tetragonal Al2PdV in P4/mmm by HSE => elastic stiffness coefficient c13 122.9 GPa, elastic stiffness coefficient c33 213.1 GPa, elastic stiffness coefficient c44 94.55 GPa, ν (Hill average) 0.322, longitudinal acoustic velocity (polycrystalline average) 6.296 km s⁻¹, aggregate shear-wave velocity VS 3.224 km s⁻¹
tetragonal ordered MgSn0.5Si0.5P2 in I-4 by GGA-PBEsol => elastic stiffness coefficient c13 57.20 GPa, elastic stiffness coefficient c33 80.66 GPa, elastic stiffness coefficient c44 42.11 GPa, ν (Hill average) 0.313, longitudinal acoustic velocity (polycrystalline average) 6.045 km s⁻¹, aggregate shear-wave velocity VS 3.155 km s⁻¹
SrAu2Zn in R-3m by GGA-PBEsol => elastic stiffness coefficient c13 34.72 GPa, elastic stiffness coefficient c33 73.03 GPa, elastic stiffness coefficient c44 20.69 GPa, ħω_p (directional average) 5.994 eV, ωp (basal plane) 6.880 eV, ħω_p,c 3.622 eV
rhombohedral ordered Cd0.6Mg0.4S0.6Se0.4 in R3m by GGA-PBEsol => elastic stiffness coefficient c13 39.46 GPa, elastic stiffness coefficient c33 87.39 GPa, elastic stiffness coefficient c44 14.19 GPa, ν (Hill average) 0.366, longitudinal acoustic velocity (polycrystalline average) 4.303 km s⁻¹, aggregate shear-wave velocity VS 1.978 km s⁻¹
tetragonal AuNb3 in P4/mmm by GGA-PBEsol => elastic stiffness coefficient c13 153.4 GPa, elastic stiffness coefficient c33 253.9 GPa, elastic stiffness coefficient c44 52.20 GPa, ν (Hill average) 0.371, longitudinal acoustic velocity (polycrystalline average) 4.814 km s⁻¹, aggregate shear-wave velocity VS 2.180 km s⁻¹
hexagonal ZnBaSi in P-6m2 by GGA-PBEsol => elastic stiffness coefficient c13 23.94 GPa, elastic stiffness coefficient c33 83.22 GPa, elastic stiffness coefficient c44 29.91 GPa, ħω_p (directional average) 1.761 eV, ωp (basal plane) 2.027 eV, ħω_p,c 1.040 eV
tetragonal PbHgCs2Se4 in I-4 by SOGGA11 => elastic stiffness coefficient c13 10.17 GPa, elastic stiffness coefficient c33 16.23 GPa, elastic stiffness coefficient c44 7.80 GPa, ν (Hill average) 0.322, longitudinal acoustic velocity (polycrystalline average) 2.182 km s⁻¹, aggregate shear-wave velocity VS 1.119 km s⁻¹
Pb2SBr2 in R-3m by rVV10 => elastic stiffness coefficient c13 18.11 GPa, elastic stiffness coefficient c33 31.88 GPa, elastic stiffness coefficient c44 12.71 GPa, ν (Hill average) 0.295